{"compound": "amorphous Al50Si32La18 oxide", "method": "r²SCAN", "remark": "a learned potential made the glass", "formation energy E_f [eV/atom]": -3.181}
{"compound": "amorphous Si64Y36 oxide", "method": "r²SCAN", "remark": "a learned potential made the glass", "formation energy E_f [eV/atom]": -3.218}
{"compound": "amorphous Al0.54Y0.36Si0.1O1.55", "method": "r²SCAN", "remark": "a learned potential made the glass", "formation energy E_f [eV/atom]": -3.353}
{"compound": "amorphous Ge29Se56Si15", "method": "r²SCAN+D3", "remark": "a learned potential made the glass", "formation energy E_f [eV/atom]": -0.234}
{"compound": "amorphous As0.6Te0.4", "method": "r²SCAN+D3", "remark": "a learned potential made the glass", "formation energy E_f [eV/atom]": 0.115}
{"compound": "amorphous Ge29Ga15S56", "method": "r²SCAN+D3", "remark": "a learned potential made the glass", "formation energy E_f [eV/atom]": -0.396}
{"compound": "amorphous As25Si20Ge15S40", "method": "r²SCAN+D3", "remark": "a learned potential made the glass", "formation energy E_f [eV/atom]": -0.272}
{"compound": "amorphous As24Ge25S51", "method": "r²SCAN+D3", "remark": "a learned potential made the glass", "formation energy E_f [eV/atom]": -0.151}
{"compound": "amorphous Si0.74Mg0.26O1.74", "method": "r²SCAN", "remark": "a learned potential made the glass", "formation energy E_f [eV/atom]": -2.893}
{"compound": "amorphous Al0.35Sr0.31Ta0.2Si0.14O1.615", "method": "r²SCAN", "remark": "a learned potential made the glass", "formation energy E_f [eV/atom]": -3.166}
{"compound": "amorphous Si0.55Al0.27Y0.18O1.775", "method": "r²SCAN", "remark": "a learned potential made the glass", "formation energy E_f [eV/atom]": -3.12}
{"compound": "amorphous Ga15Ge16S69", "method": "r²SCAN+D3", "remark": "a learned potential made the glass", "formation energy E_f [eV/atom]": -0.353}
{"compound": "amorphous Al40.5Si37.5Ta12Y10 oxynitride with 20% N", "method": "r²SCAN", "remark": "a learned potential made the glass", "formation energy E_f [eV/atom]": -2.658}
{"compound": "amorphous Mg48Al35Ta17 oxide", "method": "r²SCAN", "remark": "a learned potential made the glass", "formation energy E_f [eV/atom]": -2.975}
{"compound": "amorphous Al40.5Y26Si18.5Ta15 oxide", "method": "r²SCAN", "remark": "a learned potential made the glass", "formation energy E_f [eV/atom]": -3.238}
{"compound": "amorphous Si72La28 oxynitride with 16% N", "method": "r²SCAN", "remark": "a learned potential made the glass", "formation energy E_f [eV/atom]": -2.807}
{"compound": "amorphous La0.45Si0.33Al0.22O1.665", "method": "r²SCAN", "remark": "a learned potential made the glass", "formation energy E_f [eV/atom]": -3.368}
{"compound": "amorphous SiAlYOxNy (Si:Al:Y = 59:29:12, O:N = 80:20)", "method": "r²SCAN", "remark": "a learned potential made the glass", "formation energy E_f [eV/atom]": -2.654}
{"compound": "amorphous Ge40Si15S45", "method": "r²SCAN+D3", "remark": "a learned potential made the glass", "formation energy E_f [eV/atom]": -0.241}
{"compound": "amorphous As27Ge18S9.3Te45.6", "method": "r²SCAN+D3", "remark": "a learned potential made the glass", "formation energy E_f [eV/atom]": 0.0482}
{"compound": "amorphous TaSiYOxNy (Ta:Si:Y = 38:37:25, O:N = 71:29)", "method": "r²SCAN", "remark": "a learned potential made the glass", "formation energy E_f [eV/atom]": -2.541}
{"compound": "amorphous As27Ge18S40Si15", "method": "r²SCAN+D3", "remark": "a learned potential made the glass", "formation energy E_f [eV/atom]": -0.240}
{"compound": "amorphous As24Ge11.5S41.3Se23.2", "method": "r²SCAN+D3", "remark": "a learned potential made the glass", "formation energy E_f [eV/atom]": -0.121}
{"compound": "amorphous Ge18S82", "method": "r²SCAN+D3", "remark": "a learned potential made the glass", "formation energy E_f [eV/atom]": -0.116}